Simulation summary

According to ωB97X-D3(BJ), the protolysis transition state (HfCl4 + CH3C(O)OH → Hf(CH3C(O)O)Cl3 + HCl, gas phase) (S = 0 pathway) has an interatomic distance R(Hf-Cl) of the cleaving bond of 2.65 Å, a Hf–Cl Mayer BO (bond being broken) of 0.49, an interatomic distance R(H-O) of the cleaving bond of 1.30 Å, a H–O Mayer BO (bond being broken) of 0.31, a Hf-O distance (forming bond) of 2.23 Å and a Mayer bond order of the developing hafnium–oxygen bond of 0.80.